When hexagonal ThNi₂H₄ in P6/mmm, #191 is calculated with r2SCAN meta-GGA, the enthalpy of formation is -0.22 eV atom⁻¹.
When monoclinic MgTa₂S₄ in C2/m, #12 is calculated with r2SCAN meta-GGA, the enthalpy of formation is -1.31 eV atom⁻¹.
When orthorhombic VCoAs in Pnma, #62 is calculated with DFT (PBE), the magnetization M is 0.00 μB per atom.
We ran r2SCAN meta-GGA on cubic MnCu₂Zn in Fm-3m, #225 and found that its enthalpy of formation is -0.08 eV atom⁻¹.
We ran r2SCAN meta-GGA on cubic K₂LiGaF₆ in Fm-3m, #225 and found that its magnetization M is 0.00 μB per atom.
When breithauptite (nickel monoantimonide) in P6₃/mmc, #194 is calculated with r2SCAN meta-GGA, the mass per unit volume is 8.75 g/cm^3, the E_coh is 3.85 eV atom⁻¹ and the DOS at the Fermi level is 0.43 per eV per atom. Experiment gives it a density of 8.639 g/cm³ (breithauptite, niccolite type, 298 K, X-ray diffraction).
We ran evGW0 from r²SCAN on orthorhombic SrScAlO₄ in Pnma, #62 and found that its minimum direct band gap (evGW0) is 7.20 eV.
When LaPtAu in F-43m is calculated with r2SCAN meta-GGA, the enthalpy of formation is -0.60 eV atom⁻¹.
When rhombohedral chromous oxide in R-3m, #166 is calculated with r2SCAN meta-GGA, the magnetization M is 0.00 μB per atom.
When triclinic VTcCl₆ in P-1, #2 is calculated with r²SCAN+U, the enthalpy of formation is -1.18 eV atom⁻¹.
We ran r2SCAN meta-GGA on hexagonal BaGa(BO₃)F₂ in P6₃/m, #176 and found that its mass per unit volume is 5.08 g/cm^3, its energy relative to competing phases is -23 meV/atom and its E_coh is 5.72 eV atom⁻¹.
When SrLaO2Br in Cmmm is calculated with r²SCAN+D3, the calculated VBM–CBM gap is 3.58 eV.